Computed values

TeO₂ in the amorphous state, reaction Te-O + H2O → Te-OH + H-O of one molecule with one Te-O bond, in the cleavage product of an individual 2.13 Å Te–O bond chosen for a low-lying transition state, target Te bearing 4 O, departing O shared by 2 Te, bridging angle 112° | r²SCAN+rVV10 (remark: a learned potential made the glass) | Te···O separation of the attacked centre and the leaving atom: 2.87 Å | distance from the molecule-derived O to the attacked Te site: 1.95 Å | distance between the O of the molecule and the transferred H: 3.50 Å | separation between the departing oxygen and the hydrogen being transferred: 0.98 Å